Simulation summary

Σ3 (111)[11̄0] symmetric tilt CSL boundary in CsCl-type NiAl with Al substituted by Zr, one solute atom per 0.57 nm² by GGA-PBEsol (remark: not checked against measurements) => ΔE_seg for the lowest-energy segregation site, bulk NiAl substitutional reference (negative = attractive) -0.93 eV